{"compound": "FeRh3Ir6", "space_group": "P21/m", "method": "DFT-r2SCAN", "magnetic moment [μ_B/atom]": 0.00}